Simulation summary

## reconstructed, unterminated β-Si3N4(0001) slab, one impact of a neutral 5 eV Cl atom, normal incidence, aimed 0.1 Å from the highest Si atom, along a line passing 0.10 Å from Si 0.6 Å below the top and 1.66 Å from N at the top, slab at 0 K
r2SCAN molecular dynamics results
remark: not checked against measurements; one trajectory, not a mean
relaxed chlorine depth below the host's highest atom, negative above it, for the atom that stays: -1.7 Å
number of slab bonds broken and not re-formed between the remaining atoms after relaxation: 0.00

## Cl on O's site in amorphous InGaZnO4, at an O site originally bonded to Zn at 1.91 Å, In at 2.16 Å, In at 2.16 Å, In at 2.29 Å
HISS results
remark: a learned potential made the glass; not checked against measurements; one site in one model
Fermi level, counted upwards from the conduction band minimum, at which the ion takes two electrons and parts into a neutral O vacancy and a distant ion (charge +1): 0.22 eV

## 4H-SiC (P63mc), Ir on Si's site, 4H polytype, charge -2, spin 3/2, on the hexagonal site of Si, about C3v symmetry, nucleus: C with 3 Si at 1.82 to 1.83 Å and 1 Ir at 2.06 Å, 2.06 Å from the atom with the most spin, mean of 3 alike
PBEsol on HSE06 geometries results
isotropic HFCC for ¹³C: -0.58 MHz
dipolar ¹³C hyperfine coupling constant T (A∥ = a_iso + 2T): 3.33 MHz
spin-up minus spin-down electron count in the atom's Voronoi cell: 0.188 electrons

## individual W adatom on Ru(0001) in the presence of 0.25 ML of coadsorbed O
r2SCAN+rVV10 results
remark: this method missed its lab check on metal adatoms; the adatom is metastable, as it's lower once it enters or rearranges the surface; the slab's magnetism may be an artefact; the added element's arrangement is assumed
atomic adsorption energy with respect to the isolated atom (negative means binding): -7.590 eV

## the reaction AlHI* → AlI* + H* on Al-terminated Ni2Al3(10-11)
rev-vdW-DF2 results
remark: this method puts whole depositions too far uphill
reaction energy with each species adsorbed separately: -0.22 eV

## amorphous In-Zn-O with In:Zn = 1:3, O atom (bonded to 3 In and 1 Zn; 3.00 Å from the defect) at an O vacancy holding one H (charge -1; as H on metal; the missing O was bonded to 1 In and 3 Zn; nearest metals Zn at 1.9 Å, Zn at 2.0 Å, Zn at 2.1 Å, In at 2.2 Å and Zn at 3.1 Å)
HSE06 on r2SCAN geometries results
remark: such values missed their lab check; a learned potential made the glass; it may ionize in a larger cell; metals trap two of the electrons, and in HSE06 such forms are almost never as stable as charge +1
C_Q(¹⁷O): -0.98 MHz

## amorphous multicomponent oxide with In, Ga and Zn cations in a mole ratio of 5:1:3, In atom (with a share of the trapped electrons; neighbours O at 2.20, 2.22, 2.23 and 2.25 Å; nearest metal In at 2.91 Å; 1.82 Å from the defect) at an O vacancy with one H 2.5 Å away (charge -1; as H on metal; the missing O was bonded to 2 In, 1 Ga and 1 Zn; the metals nearest to the vacant site are In at 1.8 Å, In at 1.9 Å, In at 2.7 Å, In at 3.3 Å and Ga at 3.6 Å)
r2SCAN ΔSCF results
remark: not checked against measurements; a learned potential made the glass; it may ionize in a larger cell; metals trap two of the electrons, and in HSE06 such forms are almost never as stable as charge +1; without the cell's charged background, about 0.2 eV higher per unit of positive charge
In 3d core-level binding energy shift relative to the In average in the defect-free film: -0.28 eV

## MgO, Ti at the Mg position, charge +1, spin 1/2, about D4h symmetry, nucleus: Ti with 6 O at 2.01 to 2.09 Å, part of the defect and with the most spin
HSE06 hybrid DFT results
spin-up minus spin-down electron count in the atom's Voronoi cell: 0.889 electrons
local s-channel spin population (PAW-sphere projection): 0.006 electrons
p-orbital spin population in the atom's PAW sphere: 0.007 electrons
d-orbital spin population in the atom's PAW sphere: 0.862 electrons